Simulation summary

Calculations on a single H trapped at an O vacancy in amorphous In–W–O with an In:W cation ratio of 14:1 (mean across sites) with HISS (remark: a learned potential made the glass; not checked against measurements; only 4 of 12 sites gave a value) yield a reaction energy per H of filling the vacancy from H2 gas (negative if favourable) (charge 0 when empty and +1 when filled, Fermi level at the conduction band minimum) of -0.56 eV.